Calculated properties

We ran DFT-r2SCAN on Ta5Ni2Ge3 (C2/m) and found that its heat of formation is -0.33 eV per atom.